Simulation summary

Crystal & Symmetry & Theory & Result \\
\hline
ordered HgSnS$_{1.5}$Te$_{0.5}$ & Cm & DFT (PBEsol) & mean distance from the Hg site to its 6 nearest neighbours 2.911 Å \\
TiNb15 & Pm-3m & DFT (r2SCAN) & lattice constant a 6.598 Å; density 8.333 g/cm³; mean distance to the nearest neighbour 2.850 Å \\